Calculated properties

Compound, System, Functional, Remark, Quadrupole coupling C_Q of ⁷¹Ga [MHz]
amorphous indium gallium zinc oxide with an atomic ratio of In:Ga:Zn = 1:4:1, "Ga atom (bonded to 4 O and 1 H; to 4 O without the defect; 1.92 Å from the defect) at an O vacancy holding one H (charge -1; as H on metal; the missing O was bonded to 1 In and 2 Ga; nearest metals In at 1.8 Å, Ga at 1.8 Å, Ga at 2.4 Å, Ga at 3.2 Å and Ga at 3.3 Å)", HSE06 on r2SCAN geometries, "such values missed their lab check; a learned potential made the glass; metals trap two of the electrons, and in HSE06 such forms are almost never as stable as charge +1", -14.6
amorphous ternary oxide containing gallium and zinc in a mole ratio of 5 to 1, "Ga atom (bonded to 4 O; to 5 O without the defect; 2.54 Å from the defect) at interstitial H (charge -1; as a hydroxyl; nearest metals Ga at 2.4 Å, Ga at 2.5 Å, Ga at 2.6 Å, Ga at 3.1 Å and Ga at 3.2 Å)", HSE06 on r2SCAN geometries, such values missed their lab check; a learned potential made the glass; metals trap two of the electrons; includes a lasting rearrangement of the glass, 25.7